First-principles data

| compound | space group | case | method | result | measured |
|---|---|---|---|---|---|
| SbN | Fm-3m | no spin | r²SCAN | crystallographic density D_x 7.41 g cm⁻³; E_coh 2.71 eV per atom; DOS at the Fermi level 0.07 per eV per atom | - |
| monoclinic Mg2CdWO6 | P21 | - | r²SCAN | formation energy per atom -2.39 eV per atom | - |
| tetragonal SrAu2Ge2 | I4/mmm | - | r2SCAN+rVV10 | shear modulus of elasticity 32 GPa; Young's modulus of elasticity 85 GPa | - |
| orthorhombic Ca2SnO4 | Pbam | - | HISS | theoretical electronic band gap at the HISS level 5.32 eV; theoretical HISS minimum direct gap minus fundamental gap 0.17 eV | band gap = 5.05 eV |